Computed values

Compound & System & Theory & Remark & Result \\
\hline
m-Hf0.5Zr0.5O2 (-111) slab in vacuum (P21/c, 6 cation layers) & Hf and Zr in alternate planes, bare, doped with 1 Si for Hf per 44 Å² cell, dopants in the second cation layer & PBEsol on r²SCAN+rVV10 geometries & not checked against measurements & energy to dissolve Si, consuming low cristobalite and producing monoclinic HfO2 1.985 eV per Si; doping-induced shift of the dopant-side vacuum level relative to the far-side vacuum level -0.35 eV \\
freestanding HfO2 membrane with (001) faces and 6 cation layers, derived from the polar oIII polymorph (Pca2_1) & polar axis c, 1×2 cell, with 2 × (OH⁻ added on the positive face and H⁺ added on the negative face), doped with 1 Si for Hf per 52 Å² cell, dopants in the outermost cation layer at the polarization's negative face & one-shot HSE06 on r²SCAN+rVV10 orbitals and geometries & not checked against measurements; includes a lasting rearrangement of the host & energy to dissolve Si, consuming low cristobalite and producing monoclinic HfO2 -0.831 eV per Si \\
T-phase (P42/nmc) ZrO2 (101) film with 6 layers of metal ions and vacuum on both sides & indexed on a 3.6 × 3.6 × 5.2 Å cell, bare, doped with 1 Si for Zr per 45 Å² cell, dopants in the middle layers & one-shot HSE06 on r²SCAN+rVV10 orbitals and geometries & not checked against measurements & energy to dissolve Si, consuming low cristobalite and producing monoclinic ZrO2 1.106 eV per Si \\